DFT results

Crystal  Symmetry  System  Theory  Remark  Result
Si vacancy near the interface of SiO2 on the polar faces of 4H-SiC (model 3)  -  0.6 Å into the 4H-SiC from interface 1, the Si face, (0001), of 4H-SiC against SiO2, at a site bonded to 3 C + 1 O, Fermi level at the VBM of 4H-SiC, against Si  r2SCAN meta-GGA  one site in one model; the defect moves or rebonds away from this site; includes a wider rearrangement of the stack; its rebonding leaves an atom further out short of a bond; a broken-symmetry spin state; not checked against measurements  E_form(q = +1) 5.52 eV
a bilayer of GaSe-type GaInS2 (S-Ga-In-S from the bottom) on HfSe2 in AbC BccB stacking  -  sites lettered from the bottom, anions in capitals, strained to a common lattice  HSE06-D3(BJ) on r²SCAN+rVV10 geometries  not checked against measurements  electrostatic potential jump from the vacuum below to the vacuum above -427.5 mV
ordered Hf0.5Zr0.5O2  Pc  complex formed by a substitutional La impurity at the Hf site and a substitutional Si impurity at the Hf site (LaHf–SiHf), polar orthorhombic phase, Hf and Zr in alternate (001) planes, charge 0, spin 1/2, about C1 symmetry, nucleus: Zr with 7 O at 2.05 to 2.26 Å, 2.26 Å from the atom with the most spin  r²SCAN on HSE06 geometries  a lower, rearranged state exists  ⁹¹Zr quadrupole coupling constant C_Q -41.4 MHz; spin density integrated over the atom's Voronoi cell -0.010 electrons
surface step AlI3* + NiCl2* → AlClI3* + NiCl* on the aluminum-terminated (100) face of NiAl  -  -  harmonic transition-state theory on optB88-vdW//rev-vdW-DF2  the same calculation in rev-vdW-DF2 missed its lab check on barriers; close to its periodic image, so may depend on the cell's size; further bonds break past the saddle  log10 of the site-normalized forward rate constant in s⁻¹ at unit coverages, 200 °C 7.3; log10 of the site-normalized forward rate constant in s⁻¹ at unit coverages, 300 °C 8.1; log10 of the site-normalized forward rate constant in s⁻¹ at unit coverages, 400 °C 8.7
single Si atom adsorbed on clean GaAs(110)  -  -  rev-vdW-DF2  not checked against measurements; the adatom is metastable, as it's lower once it enters or rearranges the surface  E_ads (vs. isolated atom, negative = bound) -2.883 eV
surface reaction CHCHCCHCCHCH* → CHCHCCHC* + C2H2* on η2 CuAl(001) (Al/Cu termination, b < c < a setting)  -  -  harmonic transition-state theory on r²SCAN+rVV10//rev-vdW-DF2  the same calculation in rev-vdW-DF2 missed its lab check on barriers  log₁₀ of the forward rate constant k_f (s⁻¹) at 200 °C -8.0; log₁₀ of the forward rate constant k_f (s⁻¹) at 300 °C -4.3; log₁₀ of the forward rate constant k_f (s⁻¹) at 400 °C -1.7; log10 of the reverse reaction rate per site in s⁻¹ at unit coverages and 300 °C 4.6
N_2O≡Si dangling bond near the Si(001)/Si4O5N2 interface  -  4.1 Å into the amorphous Si4O5N2 from interface 1, total charge 0, reaction: Si-H + HCl → Si-Cl + H2  r²SCAN + harmonic transition-state theory  one path at one site in one model; only H's modes are counted; no tunnelling; not checked against measurements  H/D KIE for the forward step at 125 °C 2.1; H/D KIE for the forward step at 400 °C 1.8; kinetic isotope effect on the reverse rate constant, k_H/k_D, at 125 °C 1.6; kinetic isotope effect on the reverse rate constant, k_H/k_D, at 400 °C 1.8
diffusion of the Co self-interstitial along the coincidence interface of B20 CoSi(001) with Ta-terminated WC-type TaN(0001)  -  8:21 surface unit cells, twist angle 0°, in-plane strain in TaN of -0.5% and -1.5%  RPBE  the same calculation in r2SCAN missed its lab check; an idealized interface; the defect's lowest form includes an antisite, and might come apart; not relaxed in its magnetic state; the interface was relaxed in a higher electronic state  ΔE_m ([100]) 1.91 eV; ΔE_m ([010]) 1.91 eV; minimum migration barrier over directions, relative to the bulk value 0.69 eV; migration barrier in the easiest direction minus the bulk's, plus the segregation energy -2.28 eV
PtSSe (S-Pt-Se upward) on PtSe2, AbC AcB stacked heterobilayer  -  bottom-up stacking notation, uppercase anions, strained into a commensurate 1×1 cell  rev-vdW-DF2 with spin-orbit coupling  not checked against measurements  E_VBM − E_vac (top-side vacuum, k at 0.24 of Γ→K) -4.851 eV; VBM weight on layer 1 from the bottom 69 %; VBM weight on layer 2 from the bottom 31 %; conduction band minimum (CBM) relative to the top-side vacuum level, at 0.50 of the way from Γ to M -4.470 eV; CBM weight on layer 1 from the bottom 26 %; CBM weight on layer 2 from the bottom 74 %
vitreous InGaZnO4  -  reaction Ga-O + NH3 → Ga-NH2 + H-O of one molecule with one Ga-O bond, reaction at Ga in 4-fold O coordination, cleaving a representative 1.84 Å bond to O that is linked to 2 Ga and 1 Zn at 118° and 122° to the cleaved bond  r²SCAN on r²SCAN+rVV10 geometries  not checked against measurements; a learned potential made the glass; other bonds change too; the search is unsure in glasses with a metal  energy of the molecular precursor state relative to the gas-phase molecule plus the empty glass 0.61 eV
bare α-quartz SiO2(0001) reconstructed into surface Si–O–Si bridges  -  etch step (*O)2SiF2 + HF(g) + NH3(g) → (*O)SiF3 + *OH + NH3(g) (HF breaking the Si-O back bond, with NH3 as the proton's relay; once the site has reacted with 2 HF), lateral cell size: 1.44 nm²  HSE06-D3(BJ)//r²SCAN+rVV10  not checked against measurements  energy of co-adsorption of both molecules prior to reaction (exothermic negative) -1.03 eV; overall reaction energy (isolated reactants to isolated products) -0.24 eV; reaction energy from separated reactants to separated products at the most favorable site found -0.50 eV; energy of the adsorbed products relative to the separated reactants -1.03 eV
NiSi2  Fm-3m  vacancy-mediated Bi diffusion, substitutional on the Si site, paired with V_Si  r2SCAN meta-GGA  this method missed its lab check; an upper bound  activation energy of diffusion at a fixed vacancy concentration 0.70 eV
hydroxylated monoclinic HfO2(-111), with 2.3 terminal OH and 2.3 bridging OH per nm²  -  band of the O-H stretch of hydrogen-bonded OH bonded to two Hf (3 modes per cell) at the reacting site before the step O-H* + TaCl5 → O-TaCl4* + HCl, 1.3 nm² cell  r²SCAN+rVV10  such values missed their lab check in r2SCAN+rVV10; rough for a hydrogen-bonded group  Morse estimate of the anharmonic vibrational wave number 2809 cm⁻¹
polar orthorhombic (Pca21) HfO2 with Y on 12.5% of the cation sites and compensating vacancies on 3.12% of the O sites, with the dopants filling adjacent cation planes in turn, normal to the polar phase's b axis  -  variable-cell relaxation to zero stress, Hf28Y4O62 supercell  DFT (PBEsol)  -  one third of the trace of the static dielectric tensor at fixed strain 23.1; κ along the long axis a (static, fixed strain) 20.5; constant-strain static dielectric constant, b-axis component 23.8; ε_33^S (static, polar axis c) 25.0
monoclinic ZrO2  P2_1/c  O interstitial (O_i), spin magnetic moments of 1 and 0 μB in charge states +1 and 0, respectively  HSE06 hybrid DFT  one charge is never the lowest (negative U); one vibration describes it poorly; from an extrapolated curve; such barriers missed their lab check, and real ones can be far lower  Marcus barrier height for electron trapping at the defect with charge +1 1.27 eV
Zn vacancy near the interface of amorphous Al2O3 on ZnO(11-20)  -  in the ZnO, 2.3 Å away from interface 1  HSE06 hybrid DFT  one site in one model; shallow levels aren't counted; the defect moves or rebonds away from this site  preferred charge state in the p-type limit (Fermi level at the ZnO VBM) 2 e; lowest-energy charge state with the Fermi level at the ZnO CBM -2 e
SiCl2F* ⟶ SiClF* + Cl* on the Si-terminated ZrSi2(021) surface (c < a < b)  -  -  r²SCAN+rVV10//rev-vdW-DF2  not checked against measurements  ΔE_r (each adsorbed species calculated separately) -0.70 eV
distorted cubic TaN(100) without adsorbates  -  Cl atom (bonded to Ta of the surface) of reacted InCl3 (split into Cl2In (on Ta) and Cl (on Ta)), surface concentration Γ = 0.65 nm⁻²  PBEsol ΔSCF on r²SCAN+rVV10 geometries  its lab check passed, but had no case like this; the thin slab distorts; the surface is metastable, as it has a lower form; the slab is probably too thin, so it may be 0.4 eV off; other products may be lower  Cl 2p3/2 core-level binding energy relative to E_F (calibrated against one experimental peak) 198.39 eV
the intermediate in the aqueous oxidation of the Si-H bond of SiH2(SiH3)-H (a cluster model of silicon) by H2O2 with NH3  -  3 further explicit waters, etchant at 1 mol/L, its parts already together, multistep oxidation; at this point: adduct  B3LYP-D4/C-PCM  -  r(Si–H_leaving) 1.498 angstrom; Si–O distance to the incoming group 2.000 angstrom; ∠(new ligand–central atom–leaving group) 80 deg
AlSb (F-43m) with Cd on 3.12% of the Al sites (5.4×10²⁰ cm⁻³)  -  periodic array of neutral dopants, at the undoped r2SCAN+rVV10 lattice, no spin-orbit coupling  r2SCAN meta-GGA  not checked against measurements  position of the L conduction-band minimum relative to E_c before doping 0.229 eV; L-valley energy shift with respect to the CB edge due to doping -0.002 eV; CBM-referenced Gamma-valley energy of the dopant-free host 0.626 eV; Gamma-valley energy shift with respect to the CB edge due to doping 0.013 eV
HfSiO4  I4_1/amd  complex formed by a substitutional B impurity at the Si site and a substitutional N impurity at the O site (BSi–NO), charge -1, spin 1/2, about Cs symmetry, nucleus: N with 1 B at 1.55 Å and 2 Hf at 2.18 to 2.24 Å, part of the defect and with the most spin  HSE06 hybrid DFT  -  integrated p spin density inside the atomic PAW sphere 0.541 electrons
the reaction HfCpCl3* → HfCl3* + (Cp)* on Hf/N-terminated HfN(100)  -  -  rev-vdW-DF2  this method missed its lab check; DFT didn't follow the whole path  E_a from the adsorbed reactant 0.81 eV; E_a,app (from the gas-phase reactant) -2.66 eV
3C-SiC  F-43m  complex formed by a substitutional Al impurity at the Si site and a C vacancy (AlSi–VC), 3C polytype, charge 0, spin 1/2, about Cs symmetry, nucleus: C with 4 Si at 1.88 to 1.90 Å, 1.9 Å from the atom with the most spin  HSE06 hybrid DFT  -  ¹³C hyperfine tensor eigenvalue with the smallest absolute value 10.3 MHz; A(¹³C) principal value (second largest in magnitude) 10.5 MHz; ¹³C hyperfine tensor eigenvalue with the largest absolute value 17.4 MHz; core-polarization correction to the ¹³C Fermi-contact hyperfine coupling -1.56 MHz
otherwise hydrogen-terminated Si(001) 2x1 surface with rebonded SB-type steps  -  reaction CH3* + H* → CH4(g) (recombinative desorption) at the two atoms of the upper terrace's last dimer (Si-CH3 and Si-H), 4.73 nm² simulation cell  transition-state theory on rev-vdW-DF2//r²SCAN+rVV10  r2SCAN+rVV10 missed its lab check on barriers; a bare dimer is flat rather than buckled in some state  lg(k/s⁻¹) at 400 °C -6.3; lg(k/s⁻¹) at 600 °C -1.8; lg(k/s⁻¹) at 800 °C 1.1; lg(k/s⁻¹) at 1000 °C 3.0